Calculated properties

With r²SCAN, we obtain for a (100)-oriented surface of tetrapalladium sulfide (Pd4S) in P-42_1c (5.1 Å film) (remark: doubtful: it includes the strain energy of another functional's geometry) a surface formation energy of 1.0 J m-2.
With GGA-PBEsol, we obtain for ordered Sc0.6Al0.3In0.1N in Pm a hole effective mass (harmonic mean over directions) of 0.676 m_e and an energy of mixing ΔE_mix (reference states: Sc3In2N5 and Sc3Al2N5, both in space group R-3m) of 27.04 meV per atom.
With GGA-PBE, we obtain for TaNbCN in P3m1 (remark: doubtful: it includes the strain energy of another functional's geometry) an energy of mixing ΔE_mix (reference states: TaNbN2 and TaNbC2, both in space group P-6m2) of -34.72 meV per atom.
Calculations on a two-dimensional structure of ordered ScSbSeS0.5Te1.5 with GGA-PBEsol yield a computed E_gap of 0.7 eV.
With LDA, we obtain for an AuAg3(001) slab in C2/m (14.7 Å film) a surface formation energy of 1.3 J m-2.
Calculations on the point defect Ni_Fe in BaFe2Al9 in P6/mmm (1 in 4) with PET-OMat-S (machine-learned potential) yield an energy of substitution of -0.8 eV.
With PBEsol+D3(BJ), we obtain for a sheet of Sb2SSeTe in P21/m (1 layer) an ionization energy of 5.1 eV.
With GGA-PBEsol, we obtain for the point defect V_Al[0] (site 2 of 3) in ordered In0.25Al0.75N in Cm (32-atom cell, from the pure elements) a formation enthalpy of 8.9 eV.
Calculations on a cubic gallium antimonide(110) slab (6.6 Å film) with revPBE yield an ionization energy of 4.4 eV. Measurements on it find an ionisation energy of 4.79 eV (single crystal, (110) face, 1x1 surface).
With r²SCAN, we obtain for V2WO8 in P2 a mean atomic volume of 13 Å^3/atom.
Calculations on a neutral In vacancy (6-fold site) in Ba2In2O5 in Ima2 (36-atom cell, from the pure elements) with SevenNet-l3i5 (machine-learned potential) yield a formation enthalpy of 6.4 eV.
With GGA-PBEsol, we obtain for Mo substituting for Ta in Ta in Im-3m (1 in 32) a cell parameter a of 3.277 Å, a ⟨d_NN⟩ (dopant site, 8-fold coordination) of 2.788 Å and a lattice volume change on a per-atom basis of -0.472 %.
Calculations on the point defect Co_Fe in CsCl-type TiFe (12.5% Co) with GGA-PBEsol yield an average DOS within approximately ±0.4 eV of the Fermi level of 0.511 states/eV per atom, a spin polarization around the Fermi energy of 7.37 %, a M_tot per cell of 0.380 Bohr magnetons and a maximum site-projected spin moment of 0.302 Bohr magnetons.
With r²SCAN, we obtain for HfReSi in P-62m a ΔH_f of -0.9 eV atom⁻¹.
With LDA, we obtain for a neutral Te-on-Zr antisite in ZrSnTe in P4/nmm (24-atom cell, from the pure elements) a formation enthalpy of 3.9 eV.
Calculations on the (100) surface of In2O3 in C2/m (12.9 Å film) with MACE-MPA-0 (machine-learned potential) yield a surface formation energy of 0.5 J m-2.